* AlB$_{4}$N$_{4}$P (Cm): PET-OMat-S (machine-learned potential) V/N 7.9 Å³/atom
* Cu3AgCd2Ge2S2Te6 (P1): MACE-MPA-0 (machine-learned potential) V/N 28.1 Å³/atom